| Formula | System | Method | Remark | Result |
|---|---|---|---|---|
| amorphous HfO₂ (6.7 OH nm⁻²) with co-adsorbed MoOCl₃ and Cl from MoOCl₄ dissociation | reaction MoOCl3* + H2 → MoHCl3(OH)* (with further changes of bonds), 1.19 nm² cell, gas at 10 Pa | transition-state theory on HSE06-D3(BJ)//r²SCAN+rVV10 | not checked against measurements; one patch of a glass that a learned potential made; other bonds change too; the precursor's own reaction is doubtful; the reference surface relaxed to a lower form; with estimated vibrations | log10 of the rate constant of the reaction from the adsorbed state in s⁻¹ (250 °C) -9.0 |
| OH/4H-SiC(0001) (one OH on every first-layer Si) | reaction O-H* + Ru(tmm)(CO)3 → O-Ru(CO)3(tmm·H)* (Ru(tmm)(CO)3 = tricarbonyl(trimethylenemethane)ruthenium), 0.98 nm² cell, gas at 10 Pa | transition-state theory on rev-vdW-DF2//r²SCAN+rVV10 | this method missed its lab check on sticking probabilities; on the hexagonally stacked one of this polytype's two terraces; with estimated vibrations | log10 of the rate constant of the reaction from the adsorbed state in s⁻¹ (250 °C) -5.3 |
| clean (0001) surface of ruthenium | reaction Hf(OtBu)4 → Hf(OtBu)3* + OtBu* (Hf(OtBu)4 = tetrakis(tert-butoxo)hafnium) at a full inhibitor layer of 3-hexyne (bound by hexyne → C6H9* + ½ H2; 3.2 per nm²), 1.57 nm² cell, gas at 10 Pa | transition-state theory on optB88-vdW//r²SCAN+rVV10 | not checked against measurements; from a constrained structure, not a true saddle; the inhibitors move aside, over an unknown barrier; with estimated vibrations | log10 of the rate constant of the reaction from the adsorbed state in s⁻¹ (250 °C) -39.9 |
| amorphous Al₂O₃ surface bearing 7.2 OH groups per nm² | reaction MoCl5 → MoCl4* + Cl* at a full inhibitor layer of bis(dimethylamino)dimethylsilane (bound by SiMe2(NMe2)2 + H* → SiC4H12N* + C2H7N; 1.8 per nm²), less one molecule per cell,, 1.11 nm² cell, gas at 10 Pa | transition-state theory on HSE06-D3(BJ)//r²SCAN+rVV10 | not checked against measurements; its electronic state is in doubt; one patch of a glass that a learned potential made; the slab has a lower form; with estimated vibrations | log10 of the rate constant of the reaction from the adsorbed state in s⁻¹ (400 °C) 5.0 |
| clean (110) surface of tungsten | reaction [S]* + Hf(OiPr)4 → OiPr* + [S]Hf(OiPr)3* (Hf(OiPr)4 = tetraisopropoxohafnium) at a full inhibitor layer of butanethiol (bound by BuSH → C4H9* + S* + ½ H2; 2.7 per nm²), 1.48 nm² cell, gas at 10 Pa | transition-state theory on rev-vdW-DF2//r²SCAN+rVV10 | not checked against measurements; an unconfirmed saddle; its electronic state is in doubt; with estimated vibrations | log10 of the rate constant of the reaction from the adsorbed state in s⁻¹ (250 °C) -0.3 |
| amorphous MoO₃ with 4.1 × 10¹⁴ OH/cm² (model of Mo native oxide) | reaction C3H9Si* + H2 → C3H10Si + H* at a full inhibitor layer of (dimethylamino)trimethylsilane (bound by SiMe3(NMe2) + H* → SiC3H9* + C2H7N; 2.7 per nm²), 1.46 nm² cell, gas at 10 Pa | transition-state theory on rev-vdW-DF2//r²SCAN+rVV10 | r2SCAN+rVV10 missed its lab check on layers' densities and losses; one patch of a glass that a learned potential made; with estimated vibrations | log10 of the rate constant of the reaction from the adsorbed state in s⁻¹ (250 °C) -10.4 |
| clean (111) surface of platinum | reaction [C4H9S]* + Ru(tmm)(CO)3 → [C4H9S]Ru(tmm)(CO)2* + CO (Ru(tmm)(CO)3 = tricarbonyl(trimethylenemethane)ruthenium) at a full inhibitor layer of butanethiol (bound by BuSH → C4H9S* + ½ H2; 5.4 per nm²), less one molecule per cell,, 1.67 nm² cell, gas at 10 Pa | transition-state theory on rev-vdW-DF2//r²SCAN+rVV10 | not checked against measurements; from a constrained structure, not a true saddle; the true top may be higher; with estimated vibrations | log10 of the rate constant of the reaction from the adsorbed state in s⁻¹ (250 °C) -13.6 |
| native oxide of Co metal (wurtzite CoO(0001) model, 5.7 bridging OH groups per nm²) | reaction [C6H5N]H* + HfCl4 → [C6H5N]HfCl3* + HCl at a full inhibitor layer of aniline (bound by aniline + OH* → C6H6N* + H2O; 3.6 per nm²), 1.40 nm² cell, gas at 10 Pa | transition-state theory on rev-vdW-DF2//r²SCAN+rVV10 | not checked against measurements; from a constrained structure, not a true saddle; the products lie above the transition state; this method nearly closes the oxide's gap; with estimated vibrations | log10 of the rate constant of the reaction from the adsorbed state in s⁻¹ (250 °C) -21.7 |
| bare Cu(111) | reaction Hf(NMe2)4 → Hf(NMe2)3* + NMe2* (Hf(NMe2)4 = tetrakis(dimethylamido)hafnium) at a full inhibitor layer of ethanethiol (bound by EtSH → C2H5S* + ½ H2; 6.1 per nm²), less one molecule per cell,, 1.48 nm² cell, gas at 10 Pa | transition-state theory on optB88-vdW//r²SCAN+rVV10 | not checked against measurements; from a constrained structure, not a true saddle; with estimated vibrations | log10 of the rate constant of the reaction from the adsorbed state in s⁻¹ (250 °C) -17.0 |
| amorphous SiO2 with 4.1 OH per nm² | reaction O-H* + WCl5 → O-WCl4* + HCl at a full inhibitor layer of acetic acid (bound by AcOH + OH* → C2H3O2* + H2O; 3.4 per nm²), 1.45 nm² cell, gas at 10 Pa | transition-state theory on HSE06-D3(BJ)//r²SCAN+rVV10 | not checked against measurements; one patch of a glass that a learned potential made; the slab has a lower form; with estimated vibrations | log10 of the rate constant of the reaction from the adsorbed state in s⁻¹ (400 °C) -7.5 |
| β-Si₃N₄(0001) surface terminated with 6.0 OH nm⁻² and 6.0 NH nm⁻² | reaction O-H* + Hf(MeCp)2Me2 → O-Hf(MeCp)Me2* + MeCpH (Hf(MeCp)2Me2 = dimethylbis(methylcyclopentadienyl)hafnium), 1.50 nm² cell, gas at 10 Pa | transition-state theory on HSE06-D3(BJ)//r²SCAN+rVV10 | r2SCAN+rVV10 missed its lab check on sticking probabilities; a lower path may exist; the slab has a lower form; with estimated vibrations | log10 of the rate constant of the reaction from the adsorbed state in s⁻¹ (250 °C) -4.3 |
| Cu₂O(100) with 5.6×10¹⁴ cm⁻² bridging OH (copper native oxide model) | reaction O-H* + Ru(cymene)(chd) → O-Ru(chd)(cymene·H)* (Ru(cymene)(chd) = (1,3-cyclohexadiene)(p-cymene)ruthenium), 1.43 nm² cell, gas at 10 Pa | transition-state theory on HSE06-D3(BJ)//r²SCAN+rVV10 | r2SCAN+rVV10 missed its lab check on sticking probabilities; a lower path may exist; crowded by its periodic images; with estimated vibrations | log10 of the rate constant of the reaction from the adsorbed state in s⁻¹ (250 °C) -9.7 |
| clean (110) surface of molybdenum | reaction Mo(PhEt)2 → C16H19Mo* + H* (by C-H scission; Mo(PhEt)2 = bis(ethylbenzene)molybdenum) at a full inhibitor layer of butylphosphonic acid (bound by BuPO3H2 → PC4H10O3* + ½ H2; 5.9 per nm²), 1.54 nm² cell, gas at 10 Pa | transition-state theory on rev-vdW-DF2//r²SCAN+rVV10 | not checked against measurements; from a constrained structure, not a true saddle; the inhibitors move aside, over an unknown barrier; with estimated vibrations | log10 of the rate constant of the reaction from the adsorbed state in s⁻¹ (250 °C) -93.6 |
| amorphous TiO2 with 4.1 OH per nm² | reaction EtOH → OEt* + H* (by O-H scission; EtOH = ethanol), 1.46 nm² cell, gas at 10 Pa | transition-state theory on rev-vdW-DF2//r²SCAN+rVV10 | this method missed its lab check on sticking probabilities; one patch of a glass that a learned potential made; the saddle may be that of another motion; with estimated vibrations | log10 of the rate constant of the reaction from the adsorbed state in s⁻¹ (250 °C) 9.2 |
| 2×1 reconstruction of the Si₀.₅Ge₀.₅ (100) surface terminated with one hydrogen per dimerized atom | reaction Ge-H* + SiHCl3 → Ge-SiHCl2* + HCl, 1.22 nm² cell, gas at 10 Pa | transition-state theory on rev-vdW-DF2//r²SCAN+rVV10 | this method missed its lab check on sticking probabilities; an upper limit; one random arrangement of the alloy; other bonds change too; with estimated vibrations | log10 of the rate constant of the reaction from the adsorbed state in s⁻¹ (250 °C) -2.6 |
| amorphous InGaZnO₄ surface bearing 6.9 OH groups per nm² | reaction HfCl4 → HfCl3* + Cl* at a full inhibitor layer of butanethiol (bound by BuSH + OH* → C4H9S* + H2O; 5.2 per nm²), 1.16 nm² cell, gas at 10 Pa | transition-state theory on rev-vdW-DF2//r²SCAN+rVV10 | not checked against measurements; a surface atom is drawn up, over an unknown barrier; from a constrained structure, not a true saddle; one patch of a glass that a learned potential made; the slab has a lower form; the top may be a constrained point on the way into the layer; with estimated vibrations | log10 of the rate constant of the reaction from the adsorbed state in s⁻¹ (250 °C) 2.7 |
| 2×1-reconstructed Si(100) with both atoms of each dimer terminated by one H apiece | reaction Si-H* + AsH3 → Si-AsH2* + H2, 1.18 nm² cell, gas at 10 Pa | transition-state theory on rev-vdW-DF2//r²SCAN+rVV10 | this method missed its lab check on sticking probabilities; with estimated vibrations | log10 of the rate constant of the reaction from the adsorbed state in s⁻¹ (250 °C) -5.4 |